Compound; Case; Method; Remark; Result
pristine Ru(0001); "reaction C6H13S* + H2O → HexSH + OH* at a full inhibitor layer of hexanethiol (bound by HexSH → C6H13S* + ½ H2; 5.7 per nm²), 1.57 nm² supercell, gas pressure 10 Pa"; transition-state theory on r²SCAN+rVV10; "this method missed its lab check on layers' densities and losses; a higher saddle may lie on the way"; "Arrhenius activation energy of the reaction from the adsorbed state at 250 °C 1.26 eV; log10 of the prefactor of the reaction from the adsorbed state in s⁻¹ at 250 °C 12.1; log10 of the rate constant from the adsorbed state in s⁻¹ at 250 °C -0.1; base-10 logarithm of the reverse rate coefficient in s⁻¹ at 250 °C 11.8; log10 of the reactive sticking probability at 250 °C -21.5"
amorphous HfO2 with 6.7×10¹⁴ OH/cm²; reaction O-H* + AlMe3 → O-AlMe2* + CH4 (AlMe3 = trimethylaluminium), 1.19 nm² supercell, gas pressure 10 Pa; transition-state theory on optB88-vdW//r²SCAN+rVV10; "r2SCAN+rVV10 missed its lab check on sticking probabilities; one patch of a glass that a learned potential made"; "Arrhenius activation energy of the reaction from the adsorbed state at 250 °C 0.25 eV; log10 of the rate constant from the adsorbed state in s⁻¹ at 250 °C 10.7; base-10 logarithm of the reverse rate coefficient in s⁻¹ at 250 °C -7.6; log10 of the reactive sticking probability at 250 °C 0.0"
amorphous SiO2 with 4.1×10¹⁴ OH/cm²; "reaction O-H* + MoF6 → O-MoF5* + HF at a full inhibitor layer of (dimethylamino)trimethylsilane (bound by SiMe3(NMe2) + H* → SiC3H9* + C2H7N; 2.8 per nm²), less one molecule per cell,, 1.45 nm² supercell, gas pressure 10 Pa"; transition-state theory on r²SCAN+rVV10; "not checked against measurements; one patch of a glass that a learned potential made; the slab has a lower form; with estimated vibrations"; "Arrhenius activation energy of the reaction from the adsorbed state at 400 °C 0.83 eV; log10 of the prefactor of the reaction from the adsorbed state in s⁻¹ at 400 °C 11.2; log10 of the rate constant from the adsorbed state in s⁻¹ at 400 °C 5.0; base-10 logarithm of the reverse rate coefficient in s⁻¹ at 400 °C 7.7; log10 of the reactive sticking probability at 400 °C -8.3"
bare (100) face of TiN; "reaction SiH2I2 → SiH2I* + I* at a full inhibitor layer of butanethiol (bound by BuSH → C4H9S* + ½ H2; 5.6 per nm²), less one molecule per cell,, 1.78 nm² supercell, gas pressure 10 Pa"; transition-state theory on r²SCAN+rVV10; "not checked against measurements; from a constrained structure, not a true saddle; the reference layer relaxed to a lower form; the top may be a constrained point on the way into the layer; with estimated vibrations"; "Arrhenius activation energy of the reaction from the adsorbed state at 400 °C 0.44 eV; log10 of the prefactor of the reaction from the adsorbed state in s⁻¹ at 400 °C 12.2; log10 of the rate constant from the adsorbed state in s⁻¹ at 400 °C 8.9; base-10 logarithm of the reverse rate coefficient in s⁻¹ at 400 °C 7.0; log10 of the forward rate per site in s⁻¹ at 400 °C, ignoring the reverse reaction -1.9"
pristine W(110); "reaction WCl5 → WCl4* + Cl* at a full inhibitor layer of (dimethylamino)trimethylsilane (bound by SiMe3(NMe2) → SiC5H14N* + ½ H2; 2.0 per nm²), 1.48 nm² supercell, gas pressure 10 Pa"; transition-state theory on r²SCAN+rVV10; "not checked against measurements; from a constrained structure, not a true saddle; the inhibitors move aside, over an unknown barrier; with estimated vibrations"; "Arrhenius activation energy of the reaction from the adsorbed state at 400 °C 0.50 eV; log10 of the prefactor of the reaction from the adsorbed state in s⁻¹ at 400 °C 13.2; log10 of the rate constant from the adsorbed state in s⁻¹ at 400 °C 9.5; log10 of the forward rate per site in s⁻¹ at 400 °C, ignoring the reverse reaction 4.0"
a-Si3N4 with an areal density of 4.3 per nm² for NH2 and 4.3 per nm² for NH; "reaction N-H* + Ru(EtCp)2 → N-Ru(EtCp)* + EtCpH (Ru(EtCp)2 = bis(ethylcyclopentadienyl)ruthenium) at a full inhibitor layer of hexafluoroacetylacetone (enol) (bound by Hhfac + NH2* → C5HO2F6* + NH3; 1.7 per nm²), 1.16 nm² supercell, gas pressure 10 Pa"; transition-state theory on HSE06-D3(BJ)//r²SCAN+rVV10; "not checked against measurements; its edge-sharing tetrahedra may be unusually reactive; one patch of a glass that a learned potential made; the slab has a lower form; with estimated vibrations"; "Arrhenius activation energy of the reaction from the adsorbed state at 250 °C 3.33 eV; log10 of the rate constant from the adsorbed state in s⁻¹ at 250 °C -19.1; base-10 logarithm of the reverse rate coefficient in s⁻¹ at 250 °C 9.0; kB T² d ln k_des/dT for the gaseous product at 250 °C 1.00 eV; log10 of the desorption rate constant of the gaseous product in s⁻¹ at 250 °C 8.7; log10 of the reactive sticking probability at 250 °C -33.3"
amorphous Al2O3 with 7.2×10¹⁴ OH/cm²; "reaction C2F3O2* + H2 → CF3COOH + H* at a full inhibitor layer of CF3COOH (bound by CF3COOH + OH* → C2O2F3* + H2O; 3.6 per nm²), 1.11 nm² supercell, gas pressure 10 Pa"; transition-state theory on optB88-vdW//r²SCAN+rVV10; "r2SCAN+rVV10 missed its lab check on layers' densities and losses; one patch of a glass that a learned potential made; the slab has a lower form"; "Arrhenius activation energy of the reaction from the adsorbed state at 250 °C 1.99 eV; log10 of the rate constant from the adsorbed state in s⁻¹ at 250 °C -7.8; base-10 logarithm of the reverse rate coefficient in s⁻¹ at 250 °C 6.8; kB T² d ln k_des/dT for the gaseous product at 250 °C 0.89 eV; log10 of the desorption rate constant of the gaseous product in s⁻¹ at 250 °C 8.5; log10 of the reactive sticking probability at 250 °C -20.9"
pristine Cu(111); "reaction Ru(tmm)(CO)3 → Ru(tmm)(CO)2* + CO* (Ru(tmm)(CO)3 = tricarbonyl(trimethylenemethane)ruthenium) at a full inhibitor layer of acetylacetone (enol) (bound by Hacac → C5H7O2* + ½ H2; 2.7 per nm²), less one molecule per cell,, 1.48 nm² supercell, gas pressure 10 Pa"; transition-state theory on r²SCAN+rVV10; "not checked against measurements; an unconfirmed saddle; the inhibitors move aside, over an unknown barrier; with estimated vibrations"; "Arrhenius activation energy of the reaction from the adsorbed state at 250 °C 0.52 eV; log10 of the prefactor of the reaction from the adsorbed state in s⁻¹ at 250 °C 13.1; log10 of the rate constant from the adsorbed state in s⁻¹ at 250 °C 8.1; base-10 logarithm of the reverse rate coefficient in s⁻¹ at 250 °C 4.6; log10 of the forward rate per site in s⁻¹ at 250 °C, ignoring the reverse reaction 4.2"
amorphous TiO2 at 4.1 OH per nm² with surface O-MoCl4* formed via O-H* + MoCl5 → O-MoCl4* + HCl; reaction MoCl4* + H2 → MoHCl3* + HCl, 1.46 nm² supercell, gas pressure 10 Pa; transition-state theory on r²SCAN+rVV10; "not checked against measurements; one patch of a glass that a learned potential made"; "Arrhenius activation energy of the reaction from the adsorbed state at 250 °C 1.20 eV; log10 of the prefactor of the reaction from the adsorbed state in s⁻¹ at 250 °C 12.0; log10 of the rate constant from the adsorbed state in s⁻¹ at 250 °C 0.4; base-10 logarithm of the reverse rate coefficient in s⁻¹ at 250 °C 12.5; kB T² d ln k_des/dT for the gaseous product at 250 °C 0.51 eV; log10 of the attempt frequency for desorption of the volatile product in s⁻¹ at 250 °C 15.4"
4H-SiC(0001), with one OH on each top Si atom; reaction O-H* + MoF6 → O-MoF5* + HF, 0.98 nm² cell, gas at 10 Pa; transition-state theory on HSE06-D3(BJ)//r²SCAN+rVV10; "r2SCAN+rVV10 missed its lab check on sticking probabilities; a higher saddle may lie on the way; an electron probably moves on adsorption; its electronic state is in doubt; on the hexagonally stacked one of this polytype's two terraces"; "Arrhenius activation energy of the reaction from the adsorbed state at 250 °C 0.15 eV; log10 of the rate constant from the adsorbed state in s⁻¹ at 250 °C 8.4"
clean (001) surface of C54-TiSi2; "reaction SiMe3(NMe2) → C5H14NSi* + H* (by C-H scission; SiMe3(NMe2) = (dimethylamino)trimethylsilane), 1.57 nm² supercell, gas pressure 10 Pa"; transition-state theory on rev-vdW-DF2//r²SCAN+rVV10; "this method missed its lab check on sticking probabilities; includes a rearrangement of the surface; the slab has a lower form"; "Arrhenius activation energy of the reaction from the adsorbed state at 250 °C 0.62 eV; log10 of the rate constant from the adsorbed state in s⁻¹ at 250 °C 6.6"
amorphous Ta2O5 with 4.7 OH per nm²; "reaction O-H* + Ru(EtCp)2 → O-Ru(EtCp)* + EtCpH (Ru(EtCp)2 = bis(ethylcyclopentadienyl)ruthenium) at a full inhibitor layer of trimethoxy(propyl)silane (bound by Si(nPr)(OMe)3 + H* → SiC5H13O2* + CH4O; 1.6 per nm²), less one molecule per cell,, 1.27 nm² cell, gas at 10 Pa"; transition-state theory on rev-vdW-DF2//r²SCAN+rVV10; "not checked against measurements; from a constrained structure, not a true saddle; one patch of a glass that a learned potential made; the slab has a lower form; with estimated vibrations"; "Arrhenius activation energy of the reaction from the adsorbed state at 250 °C 0.93 eV; log10 of the rate constant from the adsorbed state in s⁻¹ at 250 °C 3.1; base-10 logarithm of the reverse rate coefficient in s⁻¹ at 250 °C 10.7; log10 of the forward rate per site in s⁻¹ at 250 °C, ignoring the reverse reaction -2.3"